DFT results

When substitutional Mg on the Si site adjacent to the Si vacancy in 4H-SiC (kk configuration on Si sites, total magnetic moment 0 μ_B for q = 0 and 1 μ_B for q = -1, metastable configuration for q = -1) is calculated with HSE (remark: the same atoms are lower as another defect; the spin is unsure; may be a broken-symmetry spin state; such values missed their lab check), the emission width at 0 K (electron capture at charge 0) is 0.34 eV and the emission width at 0 K (hole capture at charge -1) is 0.40 eV.
We ran HSE06//r²SCAN+rVV10 on the removal of one surface atom as CCl(g) on diamond(100)-(2×1), with one H on each dimer atom, after replacing 7.9 H per nm² by Cl (1.01 nm² surface cell) (remark: not checked against measurements; an upper bound) and found that its removal energy (at the easiest site found, with any ligands taken from the surface) is 9.29 eV.
When substitutional P on the Si site adjacent to substitutional P on the Si site in quartz (SiO2) (P3221) (M_tot = 0 μ_B at q = +2, M_tot = 1 μ_B at q = +1) is calculated with HSE (remark: one charge is never the lowest (negative U); the pair isn't bound at some charges; such values missed their lab check), the relaxation energy (charge +2, from the geometry of charge +1) is 3.80 eV.
When the reaction Al(CH3)2Cl* → Al(CH3)Cl* + CH3* on Al/Ir-terminated IrAl(110) precovered with 2.9 PF3 per nm² (surface cell area 1.02 nm²) is calculated with optB88-vdW//rev-vdW-DF2 (remark: the same calculation in rev-vdW-DF2 missed its lab check on clean surfaces' barriers; the saddle has no imaginary mode on a rigid slab), the energy of the transition state relative to the gas-phase reactant is -1.40 eV.
When interstitial Ca in amorphous LaAlO3 (q = +2, EF = Eg/2 above the VBM, average of the lowest-energy sites of all cells) is calculated with r²SCAN+rVV10 on r²SCAN geometries (remark: not checked against measurements; a learned potential made the glass), the solution energy (against bulk Ca) is -3.49 eV and the solution energy (against a free Ca atom) is -5.73 eV.
We ran HSE on substitutional Tc on the Ge site in rutile GeO2 (P42/mnm) (M_tot = 1 μ_B at q = +2, M_tot = 2 μ_B at q = +1) (remark: such values missed their lab check) and found that its relaxation energy (charge +2, from the geometry of charge +1) is 0.78 eV, its Huang Rhys factor (charge +2, from the geometry of charge +1) is 11, its effective phonon energy (charge +2, along the +2/+1 configuration coordinate) is 64 meV, its relaxation energy (charge +1, from the geometry of charge +2) is 0.79 eV, its Huang Rhys factor (charge +1, from the geometry of charge +2) is 11 and its effective phonon energy (charge +1, along the +2/+1 configuration coordinate) is 65 meV.
When an ordered monolayer of the phosphonic acid C2H7O3P (R-PO(OH)2 → RPO3H* + H*, R = ethyl, H* on a surface anion) on bare rutile SnO2(110) (surface density 4.66 molecules per nm², 2 in each cell) is calculated with BEEF-vdW on rev-vdW-DF2 geometries (remark: not checked against measurements; sensitive to the slab's thickness; not every molecule is bonded to the surface), the reaction energy per molecule (from the uncoated surface and the gas, negative if favourable) is -2.12 eV.
We ran rev-vdW-DF2 on the reaction HCHO* → CH2* + O* on Rh(111) precovered with 3.0 CH2CHCH2 per nm² (1.01 nm² cell) (remark: this method missed its lab check on clean surfaces' barriers) and found that its activation barrier from the adsorbed reactant is 1.11 eV, its reverse activation barrier from the separately adsorbed products is 1.32 eV and its energy of the transition state less that on the clean surface, both relative to the gas is 0.03 eV.
We ran rev-vdW-DF2 on CH3 on F-precovered Ru(0001) (11.8 F/nm²) (surface cell area 1.02 nm²) and found that its shortest bond from adsorbate C to surface Ru is 2.21 Å and its longest C-H bond length within the adsorbate is 1.13 Å.
We ran optB88-vdW//rev-vdW-DF2 on the reaction Ni(iPr-amd)2(g) + SiH3Cl(g) → NiSi(s) + 2 CH3CH(CH3)NCHCH3(g) + 4/3 CH3CCH(g) + 2 HCN(g) + 10/3 H2(g) + HCl(g) (iPr-amd: N,N'-diisopropylacetamidinate) (remark: this method missed its lab check, putting depositions too far uphill) and found that its electronic reaction energy is 6.58 eV, its reaction free energy with each gas at 1 bar (200 °C) is -0.01 eV, its reaction free energy with each gas at 1 bar (300 °C) is -1.17 eV and its reaction free energy with each gas at 1 bar (400 °C) is -2.34 eV.
When substitutional Si on the Al site adjacent to the N vacancy in aluminum nitride AlN (charge +1, spin 1/2, about Cs symmetry, nucleus: N with 1 Si at 1.80 Å and 3 Al at 1.91 to 1.94 Å, 1.8 Å from the atom with the most spin) is calculated with PBEsol on HSE06 geometries, the isotropic ¹⁴N hyperfine coupling a is 18.0 MHz, the axial ¹⁴N hyperfine coupling b (A∥ = a + 2b) is 2.28 MHz, the quadrupole coupling eQVzz/h of ¹⁴N is 0.91 MHz and the net spin on the atom (in its Voronoi cell) is 0.051 electrons.
When the second transition state in the aqueous cleavage of the Ge-O bond of GeF3-OSi(OH)3 (a cluster model of Ge silicate) by H3PO4 (3 further explicit waters, etchant at 1 mol/L, associative path; at this point: H transfer) is calculated with B3LYP-D4/C-PCM, the Ge-O distance (bond to the leaving group) is 1.744 Å and the magnitude of the imaginary frequency is 389 cm-1.